DFT results

PET-MAD-S 1.6 (machine-learned potential) predicts that ordered Be$_{2}$Zr$_{0.5}$Ti$_{0.5}$ (#71) (+1% biaxial strain in the (001) plane) has a lowest optical phonon at the zone centre (negative if imaginary) of -54.57 cm⁻¹. PET-OMat-S (machine-learned potential) predicts that ordered In$_{0.6}$Al$_{0.4}$P$_{0.8}$Sb$_{0.2}$ (#44) has a lowest optical phonon at the zone centre (negative if imaginary) of 44.29 cm⁻¹. PBEsol predicts that LaTa2Ru3 (P4/mmm) has a lowest optical phonon at the zone centre (negative if imaginary) of 59.16 cm⁻¹. PBEsol predicts that Heusler TiCo2Al (Fm-3m) (+3.6% biaxial strain in the (001) plane) has a lowest optical phonon at the zone centre (negative if imaginary) of 195.2 cm⁻¹.